Simulation summary

crystal  space group  case  functional  result
AgCu3  R-3m  (11-20) surface, 4.0 Å film  AM05  electronic density of states near the Fermi level (within about 0.2 eV) 0.323 states/eV per atom
Au6Sn2Bi  #15  (001) facet, film thickness 14.0 Å  r2SCAN+D3(BJ)  electronic density of states near the Fermi level (within about 0.2 eV) 0.331 states/eV per atom
CrPt5  -  (010) film, about 12 Å thick, with Au for the outermost Pt  mBEEF  electronic density of states near the Fermi level (within about 0.2 eV) 0.790 states/eV per atom; spin polarisation near the Fermi level 52.69 %; largest on-site spin moment 3.447 μ_B
TiRhP  #189  (10-10) facet, film thickness 10.8 Å  MS-PBEl  electronic density of states near the Fermi level (within about 0.2 eV) 0.902 states/eV per atom